DFT results

DFT-r2SCAN gives tetragonal BaVNiAs2 [P4/nmm, no. 129] an average volume per atom of 21.1 Å³/atom.

DFT-PBE predicts that LiBr [F-43m] has a ΔH_f of -1.57 eV/atom. In experiments on LiBr (Fm-3m), the formation enthalpy is -350.2 kJ/mol (298 K).

r²SCAN+U+rVV10 predicts that orthorhombic KMnO2 [Pmma, no. 51] has a calculated band gap E_g of 2.54 eV.

DFT-r2SCAN predicts that orthorhombic TaMoNi6 [Pmm2, no. 25] has a density ρ of 11.10 g/cm^3, an energy relative to the most stable decomposition products of 0 meV per atom, a cohesive energy per atom of 5.39 eV/atom and a Fermi-level density of states of 0.66 per eV per atom.

G0W0@HSE06 predicts that CaCrF6 [R-3] has a spin-conserving E_g^dir (G0W0/HSE06) of 4.95 eV, an energy separation between spin-up and spin-down conduction band minima from one-shot GW on HSE06 of 1.31 eV, a bandgap from single-shot GW on top of HSE06 of 4.82 eV and a valence band edge spin splitting (HSE06+G0W0) of 1.76 eV.

DFT-r2SCAN predicts that trigonal Al4Mo3O3N6 [P321, no. 150] has an average volume per atom of 9.4 Å³/atom.

r²SCAN+rVV10 predicts that Cs2Pt3Se4 [Fmmm] has a magnetic moment per atom of 0.00 μ_B/atom.

DFT-r2SCAN predicts that β-cristobalite aluminium orthophosphate [F-43m, no. 216] has a ΔH_f of -2.83 eV/atom. In the lab, AlPO4 (hexagonal, P3121) shows a formation enthalpy of -1734 kJ/mol (298.15 K).